Calculated properties

As measured, MgO (Fm-3m) has a band gap of 7.5 eV (cubic). With revTPSS, we obtain for MgO (Fm-3m) a calculated lowest direct bandgap of 4.69 eV.